DFT results

HSE06 predicts that a (001) film of Ca8Mg2Rh (about 13 Å thick (on the ordered crystal's own axes)) has a density of states within about 0.2 eV of the Fermi level of 0.752 states/eV per atom.